| crystal | theory | remark | fragmentation energy at 0 K [eV] |
|---|---|---|---|
| the gas-phase dissociation Ti(NMe2)2(OH)2⁻ → Ti(NMe2)2(OH) + OH⁻ | ωB97M-V//ωB97X-D3(BJ) | not checked against measurements | 3.45 |
| gas-phase dissociation Ru(MeCp)⁺ → Ru + MeCp⁺ | ωB97M-V//ωB97X-D3(BJ) | not checked against measurements; an atom's spin-orbit lowering may be too small; a ground state's spin is unsure | 5.70 |
| gas-phase dissociation IrMe2⁻ → IrMe + CH3⁻ | ωB97M-V//ωB97X-D3(BJ) | not checked against measurements; a ground state's spin is unsure | 3.41 |
| dissociation of SO⁺ into S and O⁺ in the gas phase | ωB97M-V//ωB97X-D3(BJ) | not checked against measurements; unsure, as CCSD(T) disagrees | 8.90 |